Computed values

SrOsTeO$_{6}$ (P312) | r²SCAN shifted to the HSE06 gap | calculated onset above band gap: 0.00 eV | onset of direct absorption at 10 per μm: 0.47 eV | direct absorption at 589 nm: 0.58 per μm | efficiency of an ideal solar cell 0.5 μm thick by direct absorption: 8.6 %